- FeIr2Rh in I-4m2, at 4 GPa: LDA (VWN) theoretical band gap 0.00 eV
- CsRb2NaF4 in Imm2: HSE06 theoretical band gap 6.88 eV
- orthorhombic GeSi3 in Pmmn, no. 59: AM05 lowest optical phonon at the zone centre (negative if imaginary) 98.55 cm⁻¹
- SrAuCuGe2 in I-4m2, +0.75% biaxial strain in the (001) plane: LDA volume 19.1 Å³/atom